DFT results

Within HSE06 (relaxed in HSE06), a single F-for-O substitution in amorphous-phase In2O3 (O site, d(In–O) = 2.09, 2.10, 2.17 Å in the defect-free cell) (remark: a learned potential made the glass; not checked against measurements; one site in one model) is found to have an E_c − ε(+/−) of -1.21 eV.
Within HSE06 (relaxed in HSE06), interstitial O in amorphous InGaZnO4 (cooled at 270 K/ps) (at a site where it rests at charge 0 as a peroxide ion, with O bonded to In at 2.16 Å, In at 2.19 Å, Zn at 2.37 Å, and O bonded to Zn at 1.96 Å, Zn at 2.06 Å) (remark: a learned potential made the glass; not checked against measurements, and a related check on crystals missed; one site in one model; a lower form of another sort isn't counted) is found to have an E_c − ε(0/−) of 0.47 eV, an E_c − ε(−/2−) of 1.40 eV, an ε(0/−) − E_v of 2.08 eV and an ε(−/2−) − E_v of 1.14 eV.
Within DFT-HSE06, N-doped amorphous Ga-Zn-O (one N_O, Ga:Zn = 1:1) (threefold O site in the pristine host, with Ga at 1.79 Å and Zn at 1.90 and 1.95 Å) (remark: a learned potential made the glass; not checked against measurements, and a related check on crystals missed; the RPA puts such levels lower in energy; one site in one model; includes a lasting rearrangement of the glass) is found to have an E_c − ε(+/−) of 1.15 eV.
Within DFT-HSE06, O vacancy in amorphous In–Ga–Zn–O with a cation ratio In:Ga:Zn of 5:1:6 (sample average) (remark: a learned potential made the glass; not checked against measurements; the RPA puts such levels lower in energy; some of its traps are shallow in r2SCAN, and may ionise in a larger cell) is found to have a trap depth below E_C of the (+2/0) level, with the energetically preferred site taken for each charge of -0.40 eV.
Within HISS, O interstitial in 5:1:3 (In:Ga:Zn) amorphous In-Ga-Zn oxide (at a site where it rests at charge 0 as a peroxide ion, with O bonded to In at 2.17 Å, In at 2.21 Å, and O bonded to Zn at 2.00 Å, Zn at 2.07 Å, Zn at 2.19 Å) (remark: a learned potential made the glass; not checked against measurements, and a related check on crystals missed; a single hole may be bound too weakly; one site in one model) is found to have an E_c − ε(0/−) of 1.22 eV, an E_c − ε(−/2−) of 1.48 eV, an ε(0/−) − E_v of 1.83 eV and an ε(−/2−) − E_v of 1.56 eV.
Within DFT-r2SCAN, O vacancy in amorphous In–Ga–Zn–O with a cation ratio In:Ga:Zn of 1:1:2 (number of atoms: 162, sample index: 6) (remark: a learned potential made the glass; not checked against measurements; the RPA puts such levels lower in energy) is found to have a trap depth below E_C of the (+2/0) level, with the energetically preferred site taken for each charge of -0.27 eV.
Within DFT-HSE06, substitutional N at the O site in a-InGaZnO with In:Ga:Zn = 3:2:1 (averaged over sites) (remark: a learned potential made the glass; not checked against measurements, and a related check on crystals missed; a single hole may be bound too weakly) is found to have an E_c − ε(+/0) of 0.81 eV, an E_c − ε(0/−) of 0.87 eV, an ε(+/0) − E_v of 1.60 eV and an ε(0/−) − E_v of 1.55 eV.
Within DFT-r2SCAN, interstitial O2 in a-InGaZnO with In:Ga:Zn = 1:4:1 (void-adjacent site where it sits as triplet O2 in charge state 0, neither O bonded to a metal) (remark: a learned potential made the glass; not checked against measurements, and a related check on crystals missed; one site in one model) is found to have an E_c − ε(0/2−) of 0.48 eV, an E_c − ε(0/−) of 0.69 eV and an E_c − ε(−/2−) of 0.28 eV.
an interstitial O2 molecule in amorphous In-Zn oxide (In:Zn = 1:2) (at a site beside a void where it rests at charge 0 as a triplet O2 molecule, with O bonded to no metal, and O bonded to Zn at 2.34 Å, Zn at 2.44 Å) was studied in DFT-HSE06 (remark: a learned potential made the glass; not checked against measurements, and a related check on crystals missed; one site in one model), where its E_c − ε(−/2−) equals 0.24 eV.
Within HISS, N-doped amorphous In-Ga-O (one N_O, In:Ga = 1:1) (on a host O site, original nearest neighbours Ga (1.90 Å), Ga (1.92 Å) and In (2.24 Å)) (remark: a learned potential made the glass; not checked against measurements, and a related check on crystals missed; one site in one model; may include the glass's own relaxation; includes a lasting rearrangement of the glass) is found to have an E_c − ε(+/−) of 1.00 eV and an ε(+/−) − E_v of 2.61 eV.
an O vacancy in amorphous In-Ga-Zn oxide (In:Ga:Zn = 2:1:2) (161-atom sample no. 6) was studied in DD-PBE0 (remark: a learned potential made the glass; not checked against measurements), where its trap depth below E_C of the (+2/0) level, with the energetically preferred site taken for each charge equals -0.05 eV.
substitutional point defect Ag_B in an unsupported h-BN monolayer was studied in dielectric-dependent range-separated hybrid r2SCAN (remark: the conduction band edge is a weakly bound state; such values missed their lab check), where its E_c − ε(+/0) equals 6.82 eV, its E_c − ε(0/−) equals 3.22 eV and its E_c − ε(−/2−) equals 0.78 eV.
Within HSE06 (relaxed in HSE06), interstitial H in amorphous Ga-Zn oxide (Ga:Zn = 5:1) (174-atom sample no. 5) (remark: a learned potential made the glass; not checked against measurements; the RPA puts such levels lower in energy) is found to have a depth of the (+1/-1) level below the conduction band edge with each charge state at its most stable site and only the hydride counted at -1 of -0.07 eV and a trap depth below E_C of the (+1/-1) level, with the energetically preferred site taken for each charge of 0.03 eV.
Within DD-PBE0, the self-trapped-hole peroxide state (q = +2) in amorphous Ga2O3 (within a few Å of an O site at E_V, initial d(O–Ga) = 1.84, 1.92, 2.11 Å) (remark: a learned potential made the glass; not checked against measurements, and a related check on crystals missed; one site in one model) is found to have an E_c − ε(2+/0) of 2.90 eV and an ε(2+/0) − E_v of 1.78 eV.
O vacancy in amorphous In–Ga–Zn–O with a cation ratio In:Ga:Zn of 1:2:1 (number of atoms: 171, sample index: 3) was studied in HSE06 (relaxed in HSE06) (remark: a learned potential made the glass; not checked against measurements; the RPA puts such levels lower in energy; corrected for the glass's own relaxation), where its trap depth below E_C of the (+2/0) level, with the energetically preferred site taken for each charge equals 0.00 eV.
an interstitial O2 molecule in amorphous In-Ga-Zn oxide (In:Ga:Zn = 2:3:1) (at a site beside a void where it rests at charge 0 as a triplet O2 molecule, with O bonded to no metal, and O bonded to no metal) was studied in DD-PBE0 (remark: a learned potential made the glass; not checked against measurements, and a related check on crystals missed; one site in one model), where its E_c − ε(0/2−) equals 0.82 eV, its E_c − ε(0/−) equals 0.83 eV and its E_c − ε(−/2−) equals 0.82 eV.